Computed values

non-crystalline SiO2 with 4.1 surface OH groups per square nanometer, reaction Al(iBu)3 → AlC8H18* + C4H9* (Al(iBu)3 = triisobutylaluminium), 1.45 nm² supercell, gas pressure 10 Pa / transition-state theory on optB88-vdW//r2SCAN+rVV10 (remark: r2SCAN+rVV10 missed its lab check on sticking probabilities; one patch of a glass that a learned potential made; the product can fall back, so it assumes a further step that takes 1 s; the slab has a lower form; with estimated vibrations) / log10 of the net rate per site in s⁻¹, ignoring competing reactions (150 °C): -2.4 / log10 of the net rate per site in s⁻¹, ignoring competing reactions (250 °C): 0.0 / log10 of the net rate per site in s⁻¹, ignoring competing reactions (350 °C): -0.3 / log10 of the net rate per site in s⁻¹, ignoring competing reactions (450 °C): -1.1